DFT results

Q: What does r2SCAN+U+rVV10 give for CrK3Rb3Cl8 (#12)?
A: The net magnetic moment is 0.27 μB/atom.

Task: estimate the r2SCAN meta-GGA result for Cu4BaO4 (#125).
Answer: net magnetic moment 0.22 μB/atom

Task: estimate the r2SCAN+U result for cobalt(III) phosphate (#14).
Answer: net magnetic moment 0.00 μB/atom

Q: What does r2SCAN+U+rVV10 give for Rb6Mn3Cl14 (P3)?
A: The net magnetic moment is 0.57 μB/atom.

Q: What does r2SCAN meta-GGA give for TcLiKF6 (#163)?
A: The net magnetic moment is 0.33 μB/atom.

Q: What does r2SCAN meta-GGA give for Pt4MnLa2Sb3 (#115)?
A: The net magnetic moment is 0.00 μB/atom.

Q: What does r2SCAN+U give for RuFeNa2O6 (#14)?
A: The net magnetic moment is 0.40 μB/atom.

Task: estimate the r2SCAN+rVV10 result for RaGdCuTe3 (Cmcm).
Answer: net magnetic moment 0.00 μB/atom

Task: estimate the r2SCAN+rVV10 result for Na2AgPuBr8 (P2/m).
Answer: net magnetic moment 0.00 μB/atom

Q: What does r2SCAN meta-GGA give for NiCo6Fe2Y3 (#166)?
A: The net magnetic moment is 1.09 μB/atom.

Task: estimate the r2SCAN meta-GGA result for ZnRhMnCr (#216).
Answer: net magnetic moment 0.06 μB/atom

Q: What does r2SCAN+U give for Fe2Ge3O8 (C2/m)?
A: The net magnetic moment is 0.00 μB/atom.

Task: estimate the r2SCAN meta-GGA result for FeRh9Pt2 (P4/mmm).
Answer: net magnetic moment 0.35 μB/atom

Task: estimate the r2SCAN meta-GGA result for NiCoHf2 (#123).
Answer: net magnetic moment 0.00 μB/atom

Q: What does r2SCAN meta-GGA give for AgPd2Fe (#160)?
A: The net magnetic moment is 0.93 μB/atom.

Q: What does r2SCAN meta-GGA give for SnSc8 (#139)?
A: The net magnetic moment is 0.00 μB/atom.

Task: estimate the r2SCAN meta-GGA result for Ta2V3Co (R-3m).
Answer: net magnetic moment 0.26 μB/atom

Q: What does r2SCAN+rVV10 give for Ce3Na5Se8 (#166)?
A: The net magnetic moment is 0.06 μB/atom.

Task: estimate the r2SCAN meta-GGA result for Y3Fe8Al (R3m).
Answer: net magnetic moment 0.00 μB/atom

Q: What does r2SCAN+rVV10 give for USn4Se7 (Cm)?
A: The net magnetic moment is 0.17 μB/atom.

Task: estimate the r2SCAN+U result for NpCoPb2O8 (#65).
Answer: net magnetic moment 0.00 μB/atom

Task: estimate the r2SCAN meta-GGA result for Li5IrO5 (C2/m).
Answer: net magnetic moment 0.00 μB/atom

Q: What does r2SCAN meta-GGA give for AlCoY (#62)?
A: The net magnetic moment is 0.00 μB/atom.

Q: What does r2SCAN meta-GGA give for SnAgSc2 (#225)?
A: The net magnetic moment is 0.28 μB/atom.

Q: What does r2SCAN meta-GGA give for Zn2FeZr3 (#65)?
A: The net magnetic moment is 0.02 μB/atom.

Q: What does r2SCAN meta-GGA give for Ga3VTi2 (#71)?
A: The net magnetic moment is 0.00 μB/atom.

Q: What does r2SCAN+rVV10 give for Eu2GeSe4 (P21)?
A: The net magnetic moment is 2.00 μB/atom.

Task: estimate the r2SCAN+rVV10 result for KLiOsBr6 (P-31c).
Answer: net magnetic moment 0.22 μB/atom

Task: estimate the r2SCAN meta-GGA result for Zn9Co2Y3 (#71).
Answer: net magnetic moment 0.00 μB/atom

Q: What does r2SCAN meta-GGA give for SnCrSeF2 (#123)?
A: The net magnetic moment is 0.80 μB/atom.

Task: estimate the r2SCAN+rVV10 result for UCe2Rb2S6 (#12).
Answer: net magnetic moment 0.00 μB/atom

Task: estimate the r2SCAN meta-GGA result for VMnPd2 (P4/mmm).
Answer: net magnetic moment 0.42 μB/atom